DFT results

Q: What does LDA give for C2Cl4S2 in P21/c (remark: doubtful: it includes the strain energy of another functional's geometry)?
A: The formation energy is -0.07 eV per atom.